Calculated properties

Q: What does r²SCAN give for tetragonal titanium phosphide (I4_1md, no. 109)?
A: The volume is 16 Å³/atom.

Q: What does HSE06 give for a monoclinic V10Mo(001) slab (C2/m, no. 12) (11.2 Å film)?
A: The density of states within about 0.2 eV of the Fermi level is 0.978 states/eV per atom.

Task: estimate the MACE-MPA-0 (machine-learned potential) result for a rhombohedral Hg3ZnSe2Te2(11-20) slab (R3m, no. 160) (6.6 Å film).
Answer: surface energy 0.1 J/m2

Task: estimate the r²SCAN result for a neutral Sn-on-Ag antisite in LaAg2Sn2 (I4/mmm) (25-atom cell).
Answer: density of states within about 0.4 eV of the Fermi level 0.358 states/eV per atom

Task: estimate the MS-B86bl result for a tetragonal MoIr3Al2(101) slab (P4/mmm, no. 123) (13.8 Å film).
Answer: work function 4.2 eV

Q: What does HSE06 give for the (010) surface of In3Ga2P4Sb (Cm) (6.2 Å film)?
A: The mean distance to the nearest neighbour is 2.449 Å, the distance between the film's outermost nuclei is 4.824 Å and the shortest distance between two atoms is 2.317 Å.

Q: What does AM05 give for potassium-site barium in tetragonal KNa2CrO4 (I-42m, no. 121) (1 in 4) (remark: doubtful: it includes the strain energy of another functional's geometry)?
A: The substitution energy is -1.5 eV.

Q: What does r²SCAN give for the (11-20) surface of Ba2AuN (R3m) (7.9 Å film)?
A: The electron affinity is 1.6 eV.